Computed values

- NaEuGa4 in P-6m2: r2SCAN formation energy -0.4 eV atom⁻¹
- Sr-Ca-Mg-In compound SrCaMg₂In₄ in R3̄m: r2SCAN formation energy -0.4 eV atom⁻¹
- Ti3NbRu4 in Pmmm: r2SCAN formation energy -0.7 eV atom⁻¹
- MgO₇P₂V in C2: r2SCAN+U formation energy -2.7 eV atom⁻¹
- Pd8AuSb2 in Cm: r2SCAN formation energy -0.3 eV atom⁻¹
- C₁₁H₉ClN₂O₂ in P1̄: r2SCAN+rVV10 formation energy -0.2 eV atom⁻¹
- AtO₈RbS₂ in C2/m: r2SCAN formation energy -1.3 eV atom⁻¹
- EuO₆SrTiZr in F4̄3m: r2SCAN formation energy -3.5 eV atom⁻¹
- Fr2HgF6 in Fm-3m: r2SCAN formation energy -2.0 eV atom⁻¹
- Ta-Fe compound Ta₂Fe in P3̄m1: r2SCAN formation energy 0.1 eV atom⁻¹
- lead lanthanum bismuth oxide Pb₄La₃BiO₁₄ in C2: r2SCAN formation energy -2.0 eV atom⁻¹
- Fe-Rh-In-Ga compound Fe₂Rh₄InGa in P4/mmm: r2SCAN formation energy -0.5 eV atom⁻¹